DFT results

* α-cristobalite SiO2(101) with 4.9 single silanols per nm², band of the bend of CH bonded to two C and Ru (mixed with the C-C stretch of CH bonded to two C and Ru; the 4th highest in wavenumber of 5 such; 2 modes per cell) at the reacting site before the step O-Ru(C5H5)* + HCOOH → O-Ru(O2CH)* + CpH (earlier: RuCp2 binds at O-H and loses Cp as CpH), 1.6 nm² cell: DFT (PBEsol) (remark: not checked against measurements; rough, from few k-points) I_IR per cell (in-plane, x + y) 18 km/mol